Calculated properties

* TiVMnCo intermetallic [P4mm], (110)-oriented surface, 8.2 Å film: MACE-MPA-0 (machine-learned potential) surface energy 2.28 J/m2
* PdAuSn8 [C222], (010) surface, 11.7 Å film: GGA-PBEsol (remark: doubtful: it includes the strain energy of another functional's geometry) surface energy 0.49 J/m2
* CrCdSTe [P3m1], (11-20)-oriented surface, 7.6 Å film: MACE-MPA-0 (machine-learned potential) surface energy 0.22 J/m2
* lead tungsten sulfide PbWS₄ [I4₁/a], (001)-oriented surface, 3.9 Å film: LDA (remark: doubtful: it includes the strain energy of another functional's geometry) surface energy 0.32 J/m2
* fcc indium, (001)-oriented surface, 12.0 Å film: GGA-PBEsol (remark: doubtful: it includes the strain energy of another functional's geometry) surface energy 0.47 J/m2; vs expt.: In (I4/mmm): mean surface energy = 0.674 J/m² (high temperature, near melting point)
* Cu2ClI [Pmc21], (010) surface, 21.0 Å film: PBE+D3(BJ) (remark: doubtful: it includes the strain energy of another functional's geometry) surface energy 0.19 J/m2
* B3 zinc oxide, (110)-oriented surface, 9.7 Å film: LDA surface energy 1.23 J/m2
* B2 TiRu [Pm-3m], (110) surface, 13.1 Å film: GGA-PBE surface energy 2.57 J/m2
* ordered WGe₀.₅Si₁.₅ [Amm2], (010)-oriented surface, 9.2 Å film: PET-OMAD-S (machine-learned potential) surface energy 2.07 J/m2
* zirconia [Pca2₁], (100)-oriented surface, 7.9 Å film: GGA-PBEsol (remark: doubtful: the cells may differ in a second way, such as a distortion that only some of them made, so their differences needn't come from the stated change) surface energy 1.36 J/m2; vs expt.: ZrO2 (phase not stated): mean surface energy = 0.6 J/m²
* beta-Si3N4 [P63/m], (0001) surface, 7.3 Å film: MACE-MPA-0 (machine-learned potential) surface energy 2.74 J/m2; vs expt.: Si3N4 (phase not stated): mean surface energy = 1.8 J/m² (powder, clean, not oxidised)
* lead zinc sulfide PbZnS₂ [R3m], (11-20)-oriented surface, 3.9 Å film: r²SCAN surface energy 0.29 J/m2
* CuPt-type In₀.₅Al₀.₅P, (11-20)-oriented surface, 4.0 Å film: PET-MAD-S 1.6+D3(BJ) (machine-learned potential) surface energy 0.79 J/m2
* InAuPdSn intermetallic [P3m1], (11-20)-oriented surface, 8.4 Å film: GGA-PBEsol surface energy 0.99 J/m2
* Co3Pd [Imm2], (100) surface, 5.1 Å film: SevenNet-0 (machine-learned potential) surface energy 2.25 J/m2
* lithium iron zinc arsenide LiFe₂ZnAs₂ [Pmma], (110)-oriented surface, 3.8 Å film: vdW-DF (remark: doubtful: it includes the strain energy of another functional's geometry) surface energy 1.02 J/m2
* tungsten molybdenum silicide W₂MoSi₆ [C222], (001)-oriented surface, 19.8 Å film: GGA-PBEsol surface energy 2.25 J/m2
* fcc strontium, (001)-oriented surface, 12.0 Å film: GGA-PBE surface energy 0.35 J/m2
* cadmium mercury zinc selenide CdHg₂Zn₃Se₆ [Cm], (010)-oriented surface, 6.3 Å film: Stillinger-Weber (force field) surface energy 0.70 J/m2
* hexagonal sodium antimonide [P6₃/mmc], (10-10)-oriented surface, 4.6 Å film: WC (remark: doubtful: it includes the strain energy of another functional's geometry) surface energy 0.46 J/m2
* gallium aluminum antimonide GaAl₂Sb₃ [P3m1], (11-20)-oriented surface, 6.5 Å film: SCAN (remark: doubtful: it includes the strain energy of another functional's geometry) surface energy 0.67 J/m2
* sodium cuprate(III) [C2/m], (100)-oriented surface, 11.5 Å film: PBEsol+U (remark: doubtful: it includes the strain energy of another functional's geometry) surface energy 0.28 J/m2
* iron cobalt boride FeCoB₂ [Pmn2₁], (100)-oriented surface, 4.5 Å film: GGA-PBEsol surface energy 3.44 J/m2
* In₄NAs₃ [R3m], (11-20)-oriented surface, 10.2 Å film: GGA-PBEsol (remark: doubtful: it includes the strain energy of another functional's geometry) surface energy 0.36 J/m2